DFT results

[HSE06] Ga4Se4TeS (space group Imm2), superlattice with 1/1 periodicity: onset of strong absorption (10 per μm) = 3.592 eV, reflectance at 589 nm = 18.38 %, refractive index at 589 nm = 2.501, extinction coefficient at 589 nm = 0.000, refractive index at 193 nm = 2.486, extinction coefficient at 193 nm = 1.757
[PBE0] RbO (space group Cmce): onset of strong absorption (10 per μm) = 5.217 eV, reflectance at 589 nm = 5.219 %, refractive index at 589 nm = 1.592, extinction coefficient at 589 nm = 0.000, refractive index at 193 nm = 1.615, extinction coefficient at 193 nm = 0.067
[HSE12s] CuAgSc2S4 (space group I-4), 1 + 1 superlattice: onset of strong absorption (10 per μm) = 3.355 eV, reflectance at 589 nm = 19.93 %, refractive index at 589 nm = 2.613, extinction coefficient at 589 nm = 0.000, refractive index at 193 nm = 2.096, extinction coefficient at 193 nm = 1.202
[SCAN+rVV10] SnTiO4 (space group P2/c), superlattice with 1/1 periodicity: onset of strong absorption (10 per μm) = 3.602 eV, reflectance at 589 nm = 17.16 %, refractive index at 589 nm = 2.414, extinction coefficient at 589 nm = 0.000, refractive index at 193 nm = 2.135, extinction coefficient at 193 nm = 0.970